Computed values

- Ruddlesden-Popper Sr3Ti2O7 supercell (2 f.u.) containing 1 La on the Sr sublattice and 1 Sc on the Ti sublattice, lowest arrangement found, stress-free, space group P1, the ideal Ruddlesden-Popper cell's axes a ≤ b: LDA (remark: not checked against measurements) lattice constant a 3.890 Å, lattice constant b 3.901 Å, lattice constant c 20.093 Å, volume per formula unit 152.43 Å³, mean bond angle at the anions that join octahedra 171.2 degrees, largest deviation of a cell angle from 90° 0.3 degrees